Simulation summary

crystal; space group; functional; remark; ΔE (vs. Pmn21 phase) [meV atom⁻¹]
ordered Zr0.5Ti0.5Si; Pmc21; DFT-LDA; doubtful: it includes the strain energy of another functional's geometry; 23.33